DFT results

r2SCAN+rVV10 predicts that TeO3 (P-31c) has a total magnetic moment per atom of 0.00 μB/atom.

r2SCAN meta-GGA gives AlB2-type ZrB2 (P6/mmm) a total magnetic moment per atom of 0.00 μB/atom.

r2SCAN meta-GGA gives HgGe2O5 (C2/c, monoclinic) a total magnetic moment per atom of 0.00 μB/atom.

r2SCAN meta-GGA gives CsC9 (P6/mmm, hexagonal) a total magnetic moment per atom of 0.00 μB/atom.